Calculated properties

YAlO₃ (R3̄, rhombohedral) by LDA (remark: doubtful: it includes the strain energy of another functional's geometry) -> formation energy per atom -3.56 eV atom⁻¹ [measured: YAlO3 (perovskite, Pnma): formation enthalpy = -1813.4 kJ/mol (298 K)]
RuIrSi₄ (R3̄m, rhombohedral) by PBE -> formation energy per atom -0.37 eV atom⁻¹